With GGA-PBEsol, we obtain for a neutral Se vacancy (VSe) in HfZrSe₂Te₂ (space group P2/m) (24-atom simulation cell) a calculated E_gap (HOMO-LUMO) of 0.000 eV.
Calculations on neutral O in an interstitial position (Oᵢ) in Na₂CuF₄ (space group P2₁/c) (28-atom simulation cell) with HSE yield a calculated E_gap (HOMO-LUMO) of 1.853 eV, a net spin magnetic moment per cell of 4 μ_B and a maximum site-projected spin moment of 1.012 μ_B.
Calculations on CdHgSSe (space group R3m) (at a (0001) biaxial strain of -3%, indices referred to the ordered structure's axes) with GGA-PBE yield a calculated E_gap (HOMO-LUMO) of 0.000 eV.
With DFT-LDA, we obtain for GeSb2Se2Te2 (space group R3m) a calculated E_gap (HOMO-LUMO) of 0.057 eV.
Calculations on Ge₇Si₅ (space group P3m1) with DFT-LDA yield a calculated E_gap (HOMO-LUMO) of 0.171 eV and a calculated largest spacing between adjacent energy levels near the Fermi level of 0.237 eV.
Calculations on a neutral Si vacancy (VSi) (next to 3 Ge and 1 Sn) in Sn₃Ge₃Si₄ (space group Cm) (30-atom simulation cell) with r²SCAN yield a calculated E_gap (HOMO-LUMO) of 0.000 eV.
With rVV10, we obtain for a neutral Te vacancy (VTe) (next to 3 Bi and 3 Ge) in GeBi₂Te₄ (space group R3m) (28-atom simulation cell) a calculated E_gap (HOMO-LUMO) of 0.195 eV.
Calculations on a neutral native N interstitial (Nᵢ) in Hf₃Ge₃N₈ (space group R3) (28-atom simulation cell) with HSE06@PBE yield a calculated E_gap (HOMO-LUMO) of 1.259 eV, a net spin magnetic moment per cell of 1 μ_B and a maximum site-projected spin moment of 0.151 μ_B.
Calculations on In substituting for Cd (InCd) (site 3 of 3) in CdHgTe₂ (space group Cm) (1/9 substitution) with GGA-PBEsol yield a calculated E_gap (HOMO-LUMO) of 0.000 eV.
With B3LYP, we obtain for a neutral As vacancy (VAs) (next to 3 Al and 1 Ga) in GaAl₂As₃ (space group P3m1) (24-atom simulation cell) a calculated E_gap (HOMO-LUMO) of 0.000 eV.
With GLLB-SC, we obtain for a neutral Mg interstitial in RbMgH3 (space group Pm-3m) (40-atom cell) a calculated E_gap (HOMO-LUMO) of 2.255 eV.
With DFT-LDA, we obtain for a neutral Ge vacancy (site 6 of 8) in SiGe2 (space group P3m1) (36-atom cell) a calculated E_gap (HOMO-LUMO) of 0.000 eV.